Computed values

Ga2SbSe4 [I4/m] by r²SCAN => cell volume per atom 26.9 Å³/atom
Ga2Co3FeCr2C2 [Fmmm] by SevenNet-0 (machine-learned potential) => formation energy -0.13 eV per atom
chalcopyrite ZnGeAs2 [I-42d], -3% strain along the [100] axis, no transverse cell relaxation by PBEsol+D3(BJ) => E_strain 7.130 meV per atom, uniaxial stress σ (positive in tension) -3.484 GPa
Ag2SiSe3 [Imm2] by AM05 => DOS within ~0.2 eV of E_F 0.072 states/eV per atom